Simulation summary

Mn1 O4 S1 in Fdd2, orthorhombic
functional: r²SCAN+U
formation energy: -1.8 eV/atom
measured: Mn1 O4 S1 (Cmcm): formation enthalpy -254.6 kcal/mol (298 K, evaluated from literature data)

thorium manganese cobalt germanide (ThMnCoGe₂) in P4/nmm, tetragonal
functional: r²SCAN
largest atomic moment: 3.74 μB
magnetisation: 0.00 T
size of the spin polarisation at Fermi level: 0.0 %
lead of parallel spins over the best other order: -92.3 meV per magnetic atom